Calculated properties

Sn3Si4Ge7 [R3m, no. 160], (0001) biaxial strain, ε = -0.8% / DFT (PBE) / lattice constant a 4.111 Å / lattice constant c 71.42 Å / density 4.655 g/cm³ / mean distance to the nearest neighbour 2.490 Å / shortest distance from Si to its first shell of neighbours 2.412 Å / longest distance from Si to its first shell of neighbours 2.489 Å